Calculated properties

We ran r²SCAN on monoclinic rubidium bichromate (space group P21/c, No. 14) and found that its Cr–O nearest-neighbor distance is 1.60 angstrom and its Rb–O nearest-neighbor distance is 2.87 angstrom.
When HgGe2I4 (space group R-3m, No. 166) is calculated with r2SCAN+rVV10, the Ge–I nearest-neighbor distance is 2.99 angstrom and the Hg–I nearest-neighbor distance is 3.84 angstrom.
We ran r2SCAN+rVV10 on ZnBaAs2 (space group I4/mmm, No. 139) and found that its Zn–As nearest-neighbor distance is 2.55 angstrom, its nearest-neighbour As–As distance is 2.90 angstrom and its Ba–As nearest-neighbor distance is 3.33 angstrom.
We ran r2SCAN+rVV10 on C4H16Fe3N4Se4 (space group C2/c, No. 15) and found that its N–H nearest-neighbor distance is 1.02 angstrom, its H–C nearest-neighbor distance is 1.09 angstrom, its N–Fe nearest-neighbor distance is 2.16 angstrom and its Fe–Se nearest-neighbor distance is 2.35 angstrom.
We ran r²SCAN on AlMnZr (space group Imma, No. 74) and found that its Mn–Al nearest-neighbor distance is 2.63 angstrom and its Zr–Mn nearest-neighbor distance is 3.05 angstrom.
When Y2BaTe4 (space group Cmcm, No. 63) is calculated with r2SCAN+rVV10, the Y–Te nearest-neighbor distance is 2.98 angstrom and the Ba–Te nearest-neighbor distance is 3.39 angstrom.
We ran r²SCAN on NpLaRb2O6 (space group Fm-3m, No. 225) and found that its Np–O nearest-neighbor distance is 2.02 angstrom, its La–O nearest-neighbor distance is 2.40 angstrom and its Rb–O nearest-neighbor distance is 3.13 angstrom.
We ran r²SCAN on melilite-type Eu2P3N7 and found that its P–N nearest-neighbor distance is 1.58 angstrom and its Eu–N nearest-neighbor distance is 2.37 angstrom.
When TlPu(AsO4)2 (space group C2/m) is calculated with r²SCAN, the As–O nearest-neighbor distance is 1.63 angstrom, the Pu–O nearest-neighbor distance is 2.10 angstrom and the Tl–O nearest-neighbor distance is 2.87 angstrom.
When BiSb (bismuth antimonide) (space group Imm2, No. 44) is calculated with r2SCAN+rVV10, the Bi–Sb nearest-neighbor distance is 2.97 angstrom.
When Cu2Pd5Fe (space group Fmm2, No. 42) is calculated with r²SCAN, the nearest-neighbour Pd–Pd distance is 2.63 angstrom, the Fe–Pd nearest-neighbor distance is 2.65 angstrom and the Pd–Cu nearest-neighbor distance is 2.65 angstrom.
When Rh3NiLa2Sb4 (space group P-4m2, No. 115) is calculated with r²SCAN, the Rh–Sb nearest-neighbor distance is 2.61 angstrom, the Ni–Sb nearest-neighbor distance is 2.62 angstrom and the La–Ni nearest-neighbor distance is 3.38 angstrom.